Computed values

Ni3PdAl4 (R3, #146) by RPA@r2SCAN -> enthalpy of mixing ΔH_mix from the P213 end members PdAl and NiAl 8.319 meV/atom